reaction (CH3)2NNH2* → N(CH3)2* + NH2* on Rh(111) precovered with 2.5 Me-amd per nm², 1.57 nm² cell, Me-amd: N,N'-dimethylacetamidinate; harmonic transition-state theory on rev-vdW-DF2 (remark: this method missed its lab check on clean surfaces' barriers; any barrier to entering the layer is left out; may be too fast, as any rise to the separated fragments isn't counted); log10 of the probability of reaction per impinging gas molecule at 300 °C, provided the layer does not block it: -0.1
*(CH3)3CNH2 → *(CH3)3CNH + *H on Mo(110) predosed with oxygen to 10.7 atoms nm⁻², lateral cell area: 1.12 nm²; harmonic transition-state theory on RPBE//rev-vdW-DF2 (remark: the layer has a lower arrangement that the search missed; the barrier may be too high, as the path starts above the reactants' lowest state; the layer rearranges into a higher form than its reference, and a lower one may exist; any barrier to entering the layer is left out; may be too fast, as any rise to the separated fragments isn't counted); log10 of the probability of reaction per impinging gas molecule at 300 °C, provided the layer does not block it: -16.1
bond scission N2H4(a) → NH2NH(a) + H(a) on Ru(10-15) with an ethylbenzene adlayer of 1.8 molecules/nm², 1.69 nm² cell, PhEt: ethylbenzene; harmonic transition-state theory on RPBE//rev-vdW-DF2 (remark: any barrier to entering the layer is left out); log10 of the probability of reaction per impinging gas molecule at 300 °C, provided the layer does not block it: -2.6
reaction Ir(C2H4)2(acac)* → Ir(CH3C(O)CC(CH3)O)(C2H4)2* + H* on Ir(111) precovered with 11.2 Al per nm², 1.61 nm² cell, acac: acetylacetonate; harmonic transition-state theory on optB88-vdW//rev-vdW-DF2 (remark: the same calculation in rev-vdW-DF2 missed its lab check on clean surfaces' barriers; the barrier may be too high, as the path starts above the reactants' lowest state; the surface itself rearranges; the search may have missed a lower arrangement of the layer; may be too fast, as any rise to the separated fragments isn't counted); reactive sticking coefficient at 300 °C (log10): 0.0